Computed values

r²SCAN+rVV10 predicts that tricarbonyl(trimethylenemethane)ruthenium adsorbed on a full inhibitor layer of trimethylamine (bound by NMe3 → C3H8N* + ½ H2; 3.2 per nm²) on bare Ru(0001) surface (surface cell area 1.57 nm²) (remark: it binds more strongly between the inhibitors) has a shortest intermolecular H···H contact (molecule to inhibitor) of 2.24 Å, a Ru height of the precursor above the pristine layer's top heavy atom of 2.9 Å and a net molecular charge in the adsorbed state (Bader partitioning) of -0.04 e.
r²SCAN+rVV10 predicts that methoxo(methyl)bis(methylcyclopentadienyl)hafnium adsorbed on a full inhibitor layer of (dimethylamino)trimethylsilane (bound by SiMe3(NMe2) + H* → SiC3H9* + C2H7N; 2.5 per nm²) on a-HfO2 with a surface OH coverage of 6.7 per nm² (surface cell area 1.19 nm²) (remark: one patch of a glass that a learned potential made) has a shortest intermolecular H···H contact (molecule to inhibitor) of 2.19 Å, a Hf height of the precursor above the pristine layer's top heavy atom of 0.7 Å and a net molecular charge in the adsorbed state (Bader partitioning) of 0.01 e.